Computed values

compound, symmetry, functional, remark, result
AgAlP2Se6, C2, r2SCAN and r2SCAN+rVV10, signs depend on the cell's orientation, Pockels coefficient (r52) -0.05 pm/V; Pockels coefficient (r63) 0.03 pm/V
BiSiF7, P2_1, DFT (r2SCAN), signs depend on the cell's orientation, Pockels coefficient (r52) -0.21 pm/V; Pockels coefficient (r41) 0.16 pm/V
Cu2InAlSe2S2, C2, DFT (r2SCAN), signs depend on the cell's orientation, Pockels coefficient (r32) -2.20 pm/V; Pockels coefficient (r43) -2.07 pm/V; Pockels coefficient (r41) -1.38 pm/V; Pockels coefficient (r63) -1.31 pm/V; Pockels coefficient (r52) -1.30 pm/V; Pockels coefficient (r61) 1.02 pm/V
W3MoSe2S6, P-6m2, r2SCAN and r2SCAN+rVV10, signs depend on the cell's orientation, Pockels coefficient (r22) -0.17 pm/V